Computed values

We ran r2SCAN+rVV10 on cubic YIr$_2$(100) deposited on tetragonal Ba$_4$As$_2$O(001) and found that its shortest interatomic distance across the interface is 2.56 Å and its interfacial dipole energy is 2.69 eV.